First-principles data

free-standing (01-11) film of 3 cation layers cut from hexagonal (P-3m1) La2O3, orientation given in the axes of a 3.9 × 3.9 × 6.1 Å cell, both faces clean by r2SCAN+rVV10 (remark: not checked against measurements) -> surface stress along the 3.93 Å cell edge (tensile positive) 2.09 N/m, surface stress component perpendicular to the 3.93 Å axis (positive in tension) 1.22 N/m, absolute shear surface stress along the 3.93 Å lattice vector 0.00 N/m